Calculated properties

O vacancy with added 2 H near the interface of nitrided SiO2 on the polar faces of 4H-SiC, 0.9 Å into the amorphous SiO2 from interface 1, the Si face, (0001), of 4H-SiC against nitrided SiO2 by HSE06 (remark: one site in one model; one charge is only metastable; this method missed its lab check) → Fermi level above the 4H-SiC VBM at which charge states +1 and 0 have equal formation energy -0.34 eV